First-principles data

a pair of neutral Mn and Ag atoms in vacuum (b = 0 trajectory on the lowest electronic state found, as a function of relative translational energy) was studied in scalar-relativistic ωB97M-V (remark: not checked against measurements), where its minimum interatomic separation R_min in a collision at 1000 eV equals 0.604 angstrom and its minimum interatomic separation R_min in a collision at 3000 eV equals 0.4257 angstrom.

a pair of neutral F and Ne atoms in vacuum (b = 0 trajectory on the lowest electronic state found, as a function of relative translational energy) was studied in scalar-relativistic LDA (remark: not checked against measurements), where its minimum interatomic separation R_min in a collision at 1 eV equals 1.548 angstrom, its minimum interatomic separation R_min in a collision at 3 eV equals 1.380 angstrom, its minimum interatomic separation R_min in a collision at 10 eV equals 1.163 angstrom, its minimum interatomic separation R_min in a collision at 30 eV equals 0.884 angstrom, its minimum interatomic separation R_min in a collision at 100 eV equals 0.640 angstrom and its minimum interatomic separation R_min in a collision at 300 eV equals 0.4637 angstrom.

Within scalar-relativistic MP2, a pair of neutral C and P atoms in vacuum (b = 0 trajectory on the lowest electronic state found, as a function of relative translational energy) (remark: not checked against measurements) is found to have a minimum interatomic separation R_min in a collision at 1000 eV of 0.2961 angstrom and a minimum interatomic separation R_min in a collision at 3000 eV of 0.1668 angstrom.

Within scalar-relativistic r2SCAN, a pair of neutral V and Br atoms in vacuum (b = 0 trajectory on the lowest electronic state found, as a function of relative translational energy) (remark: not checked against measurements) is found to have a minimum interatomic separation R_min in a collision at 300 eV of 0.795 angstrom, a minimum interatomic separation R_min in a collision at 1000 eV of 0.550 angstrom and a minimum interatomic separation R_min in a collision at 3000 eV of 0.3841 angstrom.

Within scalar-relativistic ωB97M-V, a pair of neutral As and Sn atoms in vacuum (b = 0 trajectory on the lowest electronic state found, as a function of relative translational energy) (remark: not checked against measurements) is found to have a minimum interatomic separation R_min in a collision at 1 eV of 1.881 angstrom, a minimum interatomic separation R_min in a collision at 3 eV of 1.796 angstrom, a minimum interatomic separation R_min in a collision at 10 eV of 1.625 angstrom, a minimum interatomic separation R_min in a collision at 30 eV of 1.404 angstrom, a minimum interatomic separation R_min in a collision at 100 eV of 1.132 angstrom and a minimum interatomic separation R_min in a collision at 300 eV of 0.900 angstrom.

an isolated pair of neutral Na and S atoms (lowest electronic state found, head-on collision, by centre-of-mass energy) was studied in scalar-relativistic MP2 (remark: not checked against measurements), where its minimum interatomic separation R_min in a collision at 1 eV equals 1.748 angstrom, its minimum interatomic separation R_min in a collision at 3 eV equals 1.628 angstrom, its minimum interatomic separation R_min in a collision at 10 eV equals 1.388 angstrom, its minimum interatomic separation R_min in a collision at 30 eV equals 1.085 angstrom, its minimum interatomic separation R_min in a collision at 100 eV equals 0.798 angstrom and its minimum interatomic separation R_min in a collision at 300 eV equals 0.590 angstrom.

Within scalar-relativistic PBE0, a pair of neutral Ni and Kr atoms in vacuum (b = 0 trajectory on the lowest electronic state found, as a function of relative translational energy) (remark: not checked against measurements) is found to have a minimum interatomic separation R_min in a collision at 1 eV of 2.038 angstrom, a minimum interatomic separation R_min in a collision at 3 eV of 1.766 angstrom, a minimum interatomic separation R_min in a collision at 10 eV of 1.504 angstrom, a minimum interatomic separation R_min in a collision at 30 eV of 1.268 angstrom, a minimum interatomic separation R_min in a collision at 100 eV of 1.009 angstrom and a minimum interatomic separation R_min in a collision at 300 eV of 0.799 angstrom.

a pair of neutral Mg and Ag atoms in vacuum (b = 0 trajectory on the lowest electronic state found, as a function of relative translational energy) was studied in scalar-relativistic MP2 (remark: not checked against measurements), where its minimum interatomic separation R_min in a collision at 1 eV equals 1.919 angstrom, its minimum interatomic separation R_min in a collision at 3 eV equals 1.759 angstrom, its minimum interatomic separation R_min in a collision at 10 eV equals 1.511 angstrom, its minimum interatomic separation R_min in a collision at 30 eV equals 1.262 angstrom, its minimum interatomic separation R_min in a collision at 100 eV equals 0.997 angstrom and its minimum interatomic separation R_min in a collision at 300 eV equals 0.747 angstrom.

Within scalar-relativistic PBE0, a pair of neutral Y and Xe atoms in vacuum (b = 0 trajectory on the lowest electronic state found, as a function of relative translational energy) (remark: not checked against measurements) is found to have a minimum interatomic separation R_min in a collision at 1000 eV of 0.706 angstrom and a minimum interatomic separation R_min in a collision at 3000 eV of 0.500 angstrom.

Within scalar-relativistic LDA, a pair of neutral Br and Au atoms in vacuum (b = 0 trajectory on the lowest electronic state found, as a function of relative translational energy) (remark: not checked against measurements) is found to have a minimum interatomic separation R_min in a collision at 1 eV of 1.799 angstrom, a minimum interatomic separation R_min in a collision at 3 eV of 1.735 angstrom, a minimum interatomic separation R_min in a collision at 10 eV of 1.600 angstrom, a minimum interatomic separation R_min in a collision at 30 eV of 1.412 angstrom, a minimum interatomic separation R_min in a collision at 100 eV of 1.166 angstrom and a minimum interatomic separation R_min in a collision at 300 eV of 0.939 angstrom.

Within scalar-relativistic Hartree-Fock, a pair of neutral P and Sb atoms in vacuum (b = 0 trajectory on the lowest electronic state found, as a function of relative translational energy) (remark: not checked against measurements) is found to have a minimum interatomic separation R_min in a collision at 1 eV of 1.917 angstrom, a minimum interatomic separation R_min in a collision at 3 eV of 1.802 angstrom, a minimum interatomic separation R_min in a collision at 10 eV of 1.610 angstrom, a minimum interatomic separation R_min in a collision at 30 eV of 1.374 angstrom, a minimum interatomic separation R_min in a collision at 100 eV of 1.064 angstrom and a minimum interatomic separation R_min in a collision at 300 eV of 0.810 angstrom.

an isolated pair of neutral Cs and Re atoms (lowest electronic state found, head-on collision, by centre-of-mass energy) was studied in scalar-relativistic LDA (remark: not checked against measurements), where its minimum interatomic separation R_min in a collision at 300 eV equals 1.014 angstrom, its minimum interatomic separation R_min in a collision at 1000 eV equals 0.760 angstrom and its minimum interatomic separation R_min in a collision at 3000 eV equals 0.560 angstrom.

Within scalar-relativistic LDA, a pair of neutral Ge and As atoms in vacuum (b = 0 trajectory on the lowest electronic state found, as a function of relative translational energy) (remark: not checked against measurements) is found to have a minimum interatomic separation R_min in a collision at 1000 eV of 0.587 angstrom and a minimum interatomic separation R_min in a collision at 3000 eV of 0.409 angstrom.

Within scalar-relativistic r2SCAN, a pair of neutral Ga and Nb atoms in vacuum (b = 0 trajectory on the lowest electronic state found, as a function of relative translational energy) (remark: not checked against measurements) is found to have a minimum interatomic separation R_min in a collision at 1 eV of 1.940 angstrom, a minimum interatomic separation R_min in a collision at 3 eV of 1.822 angstrom, a minimum interatomic separation R_min in a collision at 10 eV of 1.602 angstrom, a minimum interatomic separation R_min in a collision at 30 eV of 1.359 angstrom, a minimum interatomic separation R_min in a collision at 100 eV of 1.078 angstrom and a minimum interatomic separation R_min in a collision at 300 eV of 0.833 angstrom.

an isolated pair of neutral Ar and Br atoms (lowest electronic state found, head-on collision, by centre-of-mass energy) was studied in scalar-relativistic MP2 (remark: not checked against measurements), where its minimum interatomic separation R_min in a collision at 1 eV equals 2.334 angstrom, its minimum interatomic separation R_min in a collision at 3 eV equals 2.037 angstrom, its minimum interatomic separation R_min in a collision at 10 eV equals 1.691 angstrom, its minimum interatomic separation R_min in a collision at 30 eV equals 1.361 angstrom, its minimum interatomic separation R_min in a collision at 100 eV equals 1.054 angstrom and its minimum interatomic separation R_min in a collision at 300 eV equals 0.780 angstrom.

an isolated pair of neutral F and Lu atoms (lowest electronic state found, head-on collision, by centre-of-mass energy) was studied in scalar-relativistic CCSD(T) (remark: not checked against measurements), where its minimum interatomic separation R_min in a collision at 1 eV equals 1.398 angstrom, its minimum interatomic separation R_min in a collision at 3 eV equals 1.360 angstrom, its minimum interatomic separation R_min in a collision at 10 eV equals 1.263 angstrom, its minimum interatomic separation R_min in a collision at 30 eV equals 1.104 angstrom, its minimum interatomic separation R_min in a collision at 100 eV equals 0.883 angstrom and its minimum interatomic separation R_min in a collision at 300 eV equals 0.687 angstrom.

the isolated neutral O–O diatomic system (b = 0 trajectory on the lowest electronic state found, as a function of relative translational energy) was studied in scalar-relativistic MP2 (remark: not checked against measurements; less sure, as one determinant describes the pair poorly), where its minimum interatomic separation R_min in a collision at 100 eV equals 0.568 angstrom and its minimum interatomic separation R_min in a collision at 300 eV equals 0.4153 angstrom.

Within scalar-relativistic r2SCAN, a pair of neutral O and Hf atoms in vacuum (b = 0 trajectory on the lowest electronic state found, as a function of relative translational energy) (remark: not checked against measurements) is found to have a minimum interatomic separation R_min in a collision at 300 eV of 0.671 angstrom, a minimum interatomic separation R_min in a collision at 1000 eV of 0.4732 angstrom and a minimum interatomic separation R_min in a collision at 3000 eV of 0.3219 angstrom.

a pair of neutral Mg and Cu atoms in vacuum (b = 0 trajectory on the lowest electronic state found, as a function of relative translational energy) was studied in scalar-relativistic PBE0 (remark: not checked against measurements), where its minimum interatomic separation R_min in a collision at 1 eV equals 1.818 angstrom, its minimum interatomic separation R_min in a collision at 3 eV equals 1.646 angstrom, its minimum interatomic separation R_min in a collision at 10 eV equals 1.381 angstrom, its minimum interatomic separation R_min in a collision at 30 eV equals 1.125 angstrom, its minimum interatomic separation R_min in a collision at 100 eV equals 0.875 angstrom and its minimum interatomic separation R_min in a collision at 300 eV equals 0.655 angstrom.

Within scalar-relativistic MP2, a pair of neutral Cr and Pd atoms in vacuum (b = 0 trajectory on the lowest electronic state found, as a function of relative translational energy) (remark: not checked against measurements) is found to have a minimum interatomic separation R_min in a collision at 30 eV of 1.266 angstrom, a minimum interatomic separation R_min in a collision at 100 eV of 1.027 angstrom, a minimum interatomic separation R_min in a collision at 300 eV of 0.808 angstrom, a minimum interatomic separation R_min in a collision at 1000 eV of 0.600 angstrom and a minimum interatomic separation R_min in a collision at 3000 eV of 0.4187 angstrom.

Within scalar-relativistic LDA, a pair of neutral H and S atoms in vacuum (b = 0 trajectory on the lowest electronic state found, as a function of relative translational energy) (remark: not checked against measurements) is found to have a minimum interatomic separation R_min in a collision at 1 eV of 0.926 angstrom, a minimum interatomic separation R_min in a collision at 3 eV of 0.878 angstrom, a minimum interatomic separation R_min in a collision at 10 eV of 0.769 angstrom, a minimum interatomic separation R_min in a collision at 30 eV of 0.615 angstrom, a minimum interatomic separation R_min in a collision at 100 eV of 0.4092 angstrom and a minimum interatomic separation R_min in a collision at 300 eV of 0.2357 angstrom.

an isolated pair of neutral Nb and W atoms (lowest electronic state found, head-on collision, by centre-of-mass energy) was studied in scalar-relativistic Hartree-Fock (remark: not checked against measurements), where its minimum interatomic separation R_min in a collision at 300 eV equals 0.940 angstrom, its minimum interatomic separation R_min in a collision at 1000 eV equals 0.707 angstrom and its minimum interatomic separation R_min in a collision at 3000 eV equals 0.521 angstrom.

a pair of neutral V and Ta atoms in vacuum (b = 0 trajectory on the lowest electronic state found, as a function of relative translational energy) was studied in scalar-relativistic ωB97M-V (remark: not checked against measurements), where its minimum interatomic separation R_min in a collision at 300 eV equals 0.833 angstrom, its minimum interatomic separation R_min in a collision at 1000 eV equals 0.622 angstrom and its minimum interatomic separation R_min in a collision at 3000 eV equals 0.4474 angstrom.

a pair of neutral B and Pb atoms in vacuum (b = 0 trajectory on the lowest electronic state found, as a function of relative translational energy) was studied in scalar-relativistic MP2 (remark: not checked against measurements; lacks spin-orbit coupling, which matters here), where its minimum interatomic separation R_min in a collision at 1 eV equals 1.657 angstrom, its minimum interatomic separation R_min in a collision at 3 eV equals 1.557 angstrom, its minimum interatomic separation R_min in a collision at 10 eV equals 1.372 angstrom, its minimum interatomic separation R_min in a collision at 30 eV equals 1.143 angstrom and its minimum interatomic separation R_min in a collision at 100 eV equals 0.874 angstrom.